SiCl3 adsorbed on the Si-terminated NiSi2(111) surface precovered with 13.0 Si atoms/nm², simulation cell of 1.15 nm² in the surface plane by rev-vdW-DF2 (remark: the surface itself rearranges) → shortest Si(adsorbate)–Si(surface) bond length 2.33 angstrom, d_Cl–Si of the adsorbed species 2.06 angstrom
w-AlN, Ti substitutional on Al (Ti_Al), net spin moment: 0 μB for charge +1, 1 μB for charge 0 by DD-r2SCAN (remark: such values missed their lab check) → E(q = +1, R_eq of q = 0) − E(q = +1, R_eq of q = +1) 0.91 eV, dimensionless Huang–Rhys coupling constant S for the defect relaxing in charge state +1 from its charge 0 geometry 11, effective vibrational quantum ħΩ at charge +1 along the generalized coordinate Q between charge states +1 and 0 78 meV, E(q = 0, R_eq of q = +1) − E(q = 0, R_eq of q = 0) 0.91 eV, dimensionless Huang–Rhys coupling constant S for the defect relaxing in charge state 0 from its charge +1 geometry 12, effective vibrational quantum ħΩ at charge 0 along the generalized coordinate Q between charge states +1 and 0 72 meV
(0001) face of beta-Si3N4 bearing 6.0 NH2 and 6.0 NH species per square nanometre, C atom (in a molecule with no bond to the surface; bonded to O and 3 C; C-O 1.42 Å, C-C 1.53 Å) of intact adsorbed Hf(OtBu)4, coverage 0.67 × 10¹⁴ cm⁻² by r2SCAN+rVV10 → height above the topmost non-hydrogen atom of the adsorbate-free surface 7.1 angstrom
Rh(100) with adsorbed SiF3 by rev-vdW-DF2 → shortest Si-Rh distance (adsorbate Si, surface Rh) 2.30 angstrom, length of the longest F-Si bond within the adsorbed species 1.62 angstrom
wurtzite GaN, Zn substitutional on Ga neighboring a missing N atom (Zn_Ga–v_N), net spin moment: 0 μB for charge +2, 1 μB for charge +1 by DD-r2SCAN (remark: one charge is never the lowest (negative U); such values missed their lab check) → FWHM at 0 K of the luminescence from electron capture by a centre of charge +2 0.41 eV
alpha-Al2O3 in R-3c, Hf on Al's site next to N on O's site, charge +1, spin 1/2, about C1 symmetry, nucleus: O with 3 Al at 1.85 to 2.02 Å and 1 Hf at 1.97 Å, 4.06 Å from the atom with the most spin by PBEsol on HSE06 geometries → isotropic hyperfine parameter a for ¹⁷O -4.12 MHz, anisotropic ¹⁷O hyperfine coupling constant b (A∥ = a + 2b) -4.39 MHz, e²qQ/h for ¹⁷O 2.04 MHz, atomic spin population (Voronoi partitioning) 0.025 electrons
SnS2/CuGaP2Se6 heterostructure (monolayer on polar monolayer), commensurate √3×√3/1×1 stack, 30° relative rotation, matching strain applied to the polar layer, its dipole moment directed away from SnS2, which faces its copper-free side by HSE06 on r2SCAN+rVV10 geometries (remark: not checked against measurements) → computed band gap 1.51 eV
the reaction Pt(CH2CHCH2)2* → Pt(CH2CHCH2)(CH2CHCH)* + H* on Si-terminated PtSi(011) (axes b < a < c) precovered with 3.8 CH2CHCH2 per nm², 1.58 nm² cell by RPBE//rev-vdW-DF2 (remark: the layer rearranges into a higher form than its reference, and a lower one may exist; any barrier to entering the layer is left out) → transition-state energy relative to the gas-phase reactant 1.27 eV
hexagonal La2O3 in P-3m1, Zr substitutional on La neighboring interstitial O (Zr_La–O_i), charge 0, spin 1/2, about Cs symmetry, nucleus: Zr with 5 O at 2.01 to 2.13 Å, part of the defect, 3.33 Å from the atom with the most spin by PBEsol on HSE06 geometries (remark: this charge is never the stable one) → C_Q(⁹¹Zr) 54.5 MHz, atomic spin population (Voronoi partitioning) 0.004 electrons
BaF2 (111) surface, reaction Ba(NMe2)2* → Ba vacancy + Ba(NMe2)2(g) at a top Ba atom (originally bonded to 7 F), lateral cell area of 1.48 nm² by r2SCAN+rVV10 (remark: not checked against measurements) → energy required for desorption of the etch product 4.99 eV
a-InGaO (In:Ga = 1:5), Ga atom (bonded to 4 O; 2.83 Å from the defect) at interstitial H (charge -1; as a hydroxyl; nearest metals Ga at 2.6 Å, Ga at 2.7 Å, Ga at 2.8 Å, Ga at 2.9 Å and Ga at 3.0 Å) by LAK on r2SCAN geometries (remark: such values missed their lab check; a learned potential made the glass; metals trap two of the electrons, and in HSE06 such forms are almost never as stable as charge +1; includes a lasting rearrangement of the glass) → ⁷¹Ga quadrupole coupling C_Q (eQV_zz/h) 25.2 MHz
O vacancy holding one H in amorphous Sn-Zn oxide (Sn:Zn = 1:1), Zn–H–Zn bridge in charge state 0, bonds of 1.59 and 1.74 Å, min. H···O separation 2.44 Å by DFT (r2SCAN) (remark: a learned potential made the glass) → net charge on H by Bader partitioning -0.39 e
ordered Hf0.5Zr0.5O2 in Pc, F substitutional on O neighboring a Ti substitutional on Hf (F_O–Ti_Hf), polar orthorhombic phase, Hf and Zr in alternate (001) planes, charge +2, spin 1/2, on the O site with 1 Hf and 2 Zr at a mean 2.11 Å, about C1 symmetry, nucleus: O with 2 Hf at 2.06 to 2.11 Å and 1 Zr at 2.19 Å, 2.78 Å from the atom with the most spin by hybrid DFT (HSE06) → principal component of A(¹⁷O) with the smallest absolute value 0.02 MHz, principal component of A(¹⁷O) with the second-largest magnitude 0.18 MHz, oxygen-17 hyperfine interaction tensor eigenvalue farthest from zero -13.6 MHz, A_iso^core(¹⁷O) 3.74 MHz
a shorted capacitor of polar (Pca21) Hf0.5Zr0.5O2 (001) between Mo(111) electrodes, 8 cation planes thick, ordered alloy, bcc Mo strained to fit the film, abrupt single-domain model, polarization counted from cubic fluorite by r2SCAN+rVV10 (remark: not checked against measurements; the electrode is strained by up to 6.3%; an electrode reconstructed) → out-of-plane E-field in the film (negative if depolarizing) 6.3 MV/cm
surface reaction AlH(CH3)2(ads) → Al(CH3)2(ads) + H(ads) on Al/Sc-terminated Al3Sc(111) initially covered with 5.2 I adatoms per nm², simulation cell of 1.16 nm² in the surface plane by harmonic transition-state theory on RPBE//rev-vdW-DF2 (remark: any barrier to entering the layer is left out) → base-10 logarithm of the reaction probability per incident gas molecule at 300 °C, if not blocked by the layer -5.2
single Cu atom adsorbed on a pseudomorphic Ni bilayer on Ru(0001) by transition-state theory on PBEsol (remark: not checked against measurements; the search for paths was incomplete; the adatom is metastable, as it's lower once it enters or rearranges the surface; a saddle lies slightly off the traced path; a lower route may have been missed; it's partly embedded in the top layer; the added element's arrangement is assumed) → hopping rate per path in the easiest direction at 25 °C 9.5e+06 s⁻¹, hopping rate per path in the easiest direction at 100 °C 1.3e+08 s⁻¹, hopping rate per path in the easiest direction at 250 °C 2.7e+09 s⁻¹, hopping rate per path in the easiest direction at 400 °C 1.4e+10 s⁻¹
amorphous InGaZnO4 (cooled at 3 K/ps), In atom (bonded to 5 O at 2.10 to 2.25 Å), defect-free, quenched sample 6 by r2SCAN with semicore states (remark: such values missed their lab check, which had only other elements; a learned potential made the glass) → C_Q (e²qQ/h) of ¹¹⁵In -250 MHz
reaction SiH3N(CH3)2* → N(CH3)2* + SiH3* on Si-terminated IrSi(011) (axes b < a < c) precovered with 19.1 Ir per nm², simulation cell of 1.57 nm² in the surface plane by rev-vdW-DF2 (remark: this method missed its lab check on clean surfaces' barriers; only an estimate, as no saddle converged; a reactant or product has no intact minimum; the clean surface's value is doubtful; further bonds break past the saddle) → TS energy shift, covered minus clean surface, gas-referenced -0.26 eV
amorphous In-Zn oxide (In:Zn = 2:1), O atom (neighbours Zn at 1.92 Å (which has 4 O), In at 2.05 Å (5 O), In at 2.12 Å (5 O); 2.5 Å from the defect) at an O vacancy (charge +2; the missing O was bonded to 3 In and 1 Zn; nearest metals In at 2.3 Å, In at 2.5 Å, In at 2.6 Å, In at 2.8 Å and Zn at 2.9 Å), 1 eV broadening, energy scale calibrated to ZnO's measured peak by r2SCAN with half a core hole (remark: such values missed their lab check; a learned potential made the glass; includes a lasting rearrangement of the glass) → position of the 5th of 5 absorption peaks at the O K edge 545.4 eV
nitrogen substituting for oxygen in amorphous gallium zinc oxide with Ga:Zn = 2:1, on a threefold O site with Ga (1.82, 1.95 Å) and Zn (1.98 Å) neighbors in the defect-free host, Fermi energy at the conduction band edge, with respect to ½N2 and ½O2 by hybrid DFT (HSE06) (remark: a learned potential made the glass; not checked against measurements, and a related check on crystals missed; one site in one model) → E_form, charge state +1 5.29 eV, E_form, charge state -1 3.55 eV
4H-SiC in P63mc, interstitial Ni, 4H polytype, charge 0, atom: Si with 4 C at 1.86 to 1.97 Å and 1 Ni at 2.26 Å, 2.3 Å from the defect by DFT (r2SCAN) → Si Bader charge q (ground state) 2.73 e, defect-induced change in the Bader charge on silicon -0.04 e
H-terminated Si0.5Ge0.5(100)-(2×1) with one H per dimer atom, etch step (*Ge)(*Si)GeF2 + HF(g) → (*Ge)GeF3 + *SiH (HF breaking the Ge-Si back bond; once the site has reacted with 1 HF), Ge centre, initial d(Ge–F) = 1.75, 1.77 Å, d(Ge–Si) = 2.39 Å, d(Ge–Ge) = 2.43 Å, breaking the bond initially 2.39 Å long, 1.22 nm² cell by r2SCAN+rVV10 (remark: this method missed its lab check on barriers; one random arrangement of the alloy) → E_a (from the adsorbed state) 1.87 eV, transition-state energy relative to the separated reactants 1.43 eV, reverse barrier 1.72 eV
fluorine substituting for oxygen in amorphous indium zinc oxide with In:Zn = 1:1, avg. over sites by HSE06 (relaxed in HSE06) + transition-state theory with r2SCAN prefactors (remark: a learned potential made the glass; not checked against measurements; a lower hop is often missed; one hop doesn't show how mobile it is) → log10 of the F hopping rate in s⁻¹ over the lowest barrier, charge state +1, at 100 °C -10.8, log10 of the F hopping rate in s⁻¹ over the lowest barrier, charge state +1, at 250 °C -4.0, log10 of the F hopping rate in s⁻¹ over the lowest barrier, charge state +1, at 400 °C -0.1
Cu in Fm-3m, atomic iodine adsorbed on the (111) surface, close-packed, square-faceted A steps separated by 12.4 Å terraces on unreconstructed vicinal (557), one I for every 7.6 Å of step by RPBE on rescaled PBEsol geometries (remark: the same calculation in r2SCAN+rVV10 missed its lab check) → terrace-to-step segregation energy (lowest-energy site on each, positive for enrichment at steps) 0.25 eV, change in step energy per unit length on moving I from the terrace to the step -32 meV/Å, log₁₀(θ_step/θ_terrace) for the most favorable step and terrace sites in the dilute Boltzmann limit at 25 °C 4.2, log₁₀(θ_step/θ_terrace) for the most favorable step and terrace sites in the dilute Boltzmann limit at 200 °C 2.6, log₁₀(θ_step/θ_terrace) for the most favorable step and terrace sites in the dilute Boltzmann limit at 400 °C 1.9